Computed values

Task: estimate the LAK on r²SCAN geometries result for a Zn atom (bonded to 5 O; 2.62 Å from the defect) at interstitial H (charge -1; as a hydroxyl; nearest metals Zn at 2.6 Å, Zn at 2.7 Å, In at 2.7 Å, Ga at 3.1 Å and Ga at 3.3 Å) in amorphous InGaZnO4 (remark: such values missed their lab check; a learned potential made the glass; metals trap two of the electrons, and in HSE06 such forms are almost never as stable as charge +1; includes a lasting rearrangement of the glass).
Answer: C_Q(⁶⁷Zn) 19.8 MHz